First-principles data

With RPBE on rescaled r2SCAN geometries, we obtain for sulfur trapped by the molybdenum vacancy in cubic Mo3Si [Pm-3n, cubic] (S coordination: 6 Mo + 3 Si) (remark: not checked against measurements) a binding energy Eb between the vacancy and the S interstitial (zero-point vibrations omitted, positive if binding is favourable) of 5.40 eV and a vacancy trap binding energy for the sulfur interstitial (attraction positive, r2SCAN ZPVE included) of 5.42 eV.
With PBEsol on rescaled r2SCAN geometries, we obtain for sulfur trapped by the silicon vacancy in orthorhombic TiSi [Pnma, orthorhombic] (S coordination: 7 Ti + 2 Si) (remark: not checked against measurements) a binding energy Eb between the vacancy and the S interstitial (zero-point vibrations omitted, positive if binding is favourable) of 5.36 eV and a vacancy trap binding energy for the sulfur interstitial (attraction positive, r2SCAN ZPVE included) of 5.38 eV.
Calculations on sulfur trapped by the silicon vacancy in tetragonal WSi2 [I4/mmm, tetragonal] (S coordination: 5 W + 9 Si) with RPBE on rescaled r2SCAN geometries (remark: not checked against measurements) yield a binding energy Eb between the vacancy and the S interstitial (zero-point vibrations omitted, positive if binding is favourable) of 6.26 eV and a vacancy trap binding energy for the sulfur interstitial (attraction positive, r2SCAN ZPVE included) of 6.30 eV.
Calculations on S trapped at a vacancy of Al in NbAl3 [I4/mmm] (the lowest of the inequivalent Al sites, S next to 4 Nb and 8 Al) with r2SCAN meta-GGA (remark: not checked against measurements) yield a binding energy Eb between the vacancy and the S interstitial (zero-point vibrations omitted, positive if binding is favourable) of 4.45 eV and an interstitial S–vacancy binding energy including zero-point energy (positive = attractive) of 4.49 eV.
Calculations on sulfur trapped by the silicon vacancy in orthorhombic IrSi [Pnma, orthorhombic] (S coordination: 6 Ir + 2 Si) with PBEsol on rescaled r2SCAN geometries (remark: not checked against measurements) yield a binding energy Eb between the vacancy and the S interstitial (zero-point vibrations omitted, positive if binding is favourable) of 4.60 eV and a vacancy trap binding energy for the sulfur interstitial (attraction positive, r2SCAN ZPVE included) of 4.63 eV.